Calculated properties

compound	space group	system	functional	remark	result
trigonal AuCuSn2	#164	-	PBE	-	electronic DOS in a window of about ±0.2 eV centered on the Fermi energy 0.322 states/eV per atom; mean Fermi speed 11.71 10⁵ m/s
rhombohedral InGaO3	#148	-	LDA	-	directionally averaged hole effective mass (harmonic mean) 1.708 mₑ
monoclinic Sr2RuNbO6	#12	uniaxial [010] strain of +2%, laterally clamped	PBEsol	-	net magnetization 0.10 Bohr magnetons per atom
monoclinic Rb2PbGeO4	#5	constrained to the Cs2PbGeO4 lattice	PBEsol	doubtful	directionally averaged hole effective mass (harmonic mean) 5.559 mₑ